{"formula": "Ta-Au compound TaAu5", "sg": "Amm2", "xc": "LDA", "electronic DOS in a window of about ±0.4 eV centered on the Fermi energy [states/eV per atom]": 0.402}